| compound | system | functional | remark | result |
|---|---|---|---|---|
| a-Ta2O5 (4.7 OH/nm²) | reaction O-H* + Ru(PhEt)(Et-chd) → O-Ru(PhEt)(Et-chd·H)* (Ru(PhEt)(Et-chd) = (1-ethyl-1,4-cyclohexadiene)(ethylbenzene)ruthenium), 1.27 nm² slab cell, gas phase at 10 Pa | transition-state theory on r2SCAN+rVV10 | this method missed its lab check on sticking probabilities; a lower path may exist; a structure isn't fully relaxed; one patch of a glass that a learned potential made; the path runs on past a lower product; the product can fall back, so it assumes a further step that takes 1 s; the slab has a lower form; with estimated vibrations | log10 of the site-normalised net rate (s⁻¹) at 150 °C, parallel reactions not considered -6.6; log10 of the site-normalised net rate (s⁻¹) at 250 °C, parallel reactions not considered -7.0; log10 of the site-normalised net rate (s⁻¹) at 350 °C, parallel reactions not considered -8.4; log10 of the site-normalised net rate (s⁻¹) at 450 °C, parallel reactions not considered -9.4 |
| CH2NH2_ads → CH2NH_ads + H_ads on silicon-terminated Mo3Si(110) | - | harmonic transition-state theory on RPBE//rev-vdW-DF2 | - | decadic logarithm of the forward rate coefficient in s⁻¹ at 200 °C 0.3; decadic logarithm of the forward rate coefficient in s⁻¹ at 300 °C 2.5; decadic logarithm of the forward rate coefficient in s⁻¹ at 400 °C 4.0; log10 of the site-normalized backward rate constant in s⁻¹ at unit coverages, 300 °C 6.6 |